According to DFT (r2SCAN), Na2CO3 (C2/m) (remark: has imaginary modes) has a most negative vibrational frequency of the lattice of -72 cm⁻¹, a max. phonon frequency of 1569 cm⁻¹ and an ωLO,max at Γ of 1569 cm⁻¹.
According to r2SCAN+rVV10, SnZnCu₂Te₂Se₂ (Fmm2) (T/K = 300) has a force from third-order IFCs as % of that from second-order IFCs at classical thermal displacements of 22, a four-phonon percentage of the total scattering rate of heat-carrying phonons of 16 and a coherences' conductivity κC as a percentage of total lattice thermal conductivity of 2.
According to DFT (r2SCAN), SrCaPb (Pnma) (at 300 K) has a heat-carrier mean free path (median) of 22 nm, a v_median of heat-carrying phonons of 1.6 km/s and a median phonon lifetime (heat-carrying modes) of 14 ps.
At the r2SCAN+rVV10 level, CsFe2S3 (Cmcm) (at 600 K) shows a lattice thermal conductivity along the a axis of 0.55 W/(m K), a lattice thermal conductivity κl in the b direction of 0.38 W/(m K) and a κL along c of 2.2 W/(m K).
At the r2SCAN+U level, Mn₆SbO₁₂ (R-3) (T/K = 600) (remark: metallic, and in good metals electrons carry most of the heat; the lattice part leaves out scattering by electrons, so may be too high) shows a phononic part of the thermal conductivity of 2.0 W/(m K), an isotopically pure lattice thermal conductivity of 2.0 W/(m K), a phonon thermal conductivity κph in grains of size 100 nm of 1.8 W/(m K), a thermal diffusivity of the lattice of 0.54 mm²/s, a CV per unit volume of 3.66 MJ/(m³ K) and a heat-capacity-weighted phonon–phonon linewidth in per cent of frequency of 6.2.
At the DFT (r2SCAN) level, FeAsP (Pmn2₁) shows an electron Fröhlich coupling constant of 0.375, an electron-polaron binding energy Eb of 18 meV, an electron polaron mass of 1.4 mₑ and an effective longitudinal optical phonon frequency of 47 meV.
At the HSE06+SOC level, electron transport in 1:2 ordered perovskite Ta₂MgBa₃O₉ shows a Seebeck coefficient α for a doping density of 1e+18/cm³ at 300 K of -464 μV K⁻¹, a Seebeck coefficient α for a doping density of 1e+19/cm³ at 300 K of -271 μV K⁻¹, a Seebeck coefficient α for a doping density of 1e+20/cm³ at 300 K of -121 μV K⁻¹ and a Seebeck coefficient α for a doping density of 1e+21/cm³ at 300 K of -67 μV K⁻¹.
At the DFT (r2SCAN) level, MgCu₆O₈ (Fm-3m) shows an rms vibrational amplitude of copper along a single axis at T = 0 K of 0.039 Å, an rms vibrational amplitude of magnesium along a single axis at T = 0 K of 0.053 Å and an rms vibrational amplitude of oxygen along a single axis at T = 0 K of 0.054 Å.
According to DFT (r2SCAN), K2Ti4O9 (C2/m) (at 300 K) has a lattice thermal conductivity along the a axis of 1.2 W/(m K), a lattice thermal conductivity κl in the b direction of 4.2 W/(m K) and a κL along c of 2.2 W/(m K).
At the DFT (r2SCAN) level, In3Al5O12 (Ia-3d) (at 300 K) shows a frequency ω at which the normalized cumulative κL reaches 50% of 59 cm⁻¹ and a frequency ω at which the normalized cumulative κL reaches 90% of 301 cm⁻¹.
According to DFT (r2SCAN), CrLaGe₃ (P6₃/mmc) has a combined compliance S11 + S12 (0 K) of 4.55 1/TPa, an elastic compliance constant s13 at T = 0 K of -1.02 1/TPa and an elastic compliance constant s33 at T = 0 K of 8.67 1/TPa.
At the DFT (r2SCAN) level, ordered Mg₀.₇₅Zn₀.₂₅O (Cm) shows a mean coefficient of linear thermal expansion at 100 K of -0.1 ppm/°C, a mean coefficient of linear thermal expansion at 200 K of 2.7 ppm/°C, a mean coefficient of linear thermal expansion at 300 K of 4.7 ppm/°C, a mean coefficient of linear thermal expansion at 400 K of 5.8 ppm/°C, a mean coefficient of linear thermal expansion at 500 K of 6.5 ppm/°C and a mean coefficient of linear thermal expansion at 700 K of 7.1 ppm/°C.
According to HSE06+SOC, electron transport in AlKTe₂ (I4/mcm) has a Seebeck coefficient α for a doping density of 1e+18/cm³ at 300 K of -352 μV K⁻¹, a Seebeck coefficient α for a doping density of 1e+19/cm³ at 300 K of -168 μV K⁻¹ and a Seebeck coefficient α for a doping density of 1e+20/cm³ at 300 K of -53 μV K⁻¹.
At the r2SCAN+U level, RhCoCa₃O₆ (P-1) (T/K = 300) shows a phononic part of the thermal conductivity of 1.9 W/(m K), an isotopically pure lattice thermal conductivity of 1.9 W/(m K), a phonon thermal conductivity κph in grains of size 100 nm of 1.7 W/(m K), a thermal diffusivity of the lattice of 0.68 mm²/s, a CV per unit volume of 2.85 MJ/(m³ K) and a heat-capacity-weighted phonon–phonon linewidth in per cent of frequency of 5.7.
At the DFT (r2SCAN) level, V₂PtBaO₈ (P-3) (T/K = 600) shows a phononic part of the thermal conductivity of 1.4 W/(m K), an isotopically pure lattice thermal conductivity of 1.4 W/(m K), a phonon thermal conductivity κph in grains of size 100 nm of 1.3 W/(m K), a thermal diffusivity of the lattice of 0.55 mm²/s, a CV per unit volume of 2.60 MJ/(m³ K) and a heat-capacity-weighted phonon–phonon linewidth in per cent of frequency of 5.8.
According to DFT (r2SCAN), LaMn4Al8 (I4/mmm) has a combined compliance S11 + S12 (0 K) of 4.52 1/TPa, an elastic compliance constant s13 at T = 0 K of -0.84 1/TPa and an elastic compliance constant s33 at T = 0 K of 6.56 1/TPa.